First-principles data

At the HSE06 level, a Co interstitial defect (Coᵢ) in c-BN (remark: a lower state may be missing; this method missed its lab check) shows a maximum stable charge state of 2 e and a lower end of the stable charge-state range of -1 e.
According to RPBE//rev-vdW-DF2, CH₃ on Si-terminated tetragonal MoSi₂(112) (remark: the same calculation in rev-vdW-DF2 missed its lab check) has an Ead (negative = bound) of -2.48 eV and a formation energy referenced to gas-phase CH₄ and H₂ of -0.11 eV.